Simulation summary

| formula | symmetry | system | functional | highest spin magnetic moment among all atomic sites [μB] |
|---|---|---|---|---|
| hexagonal EuInSbBi | #191 | - | PBE+U | 6.740 |
| monoclinic CrCuSrS3 | #11 | parallel spin configuration | hybrid DFT (HSE06) | 3.020 |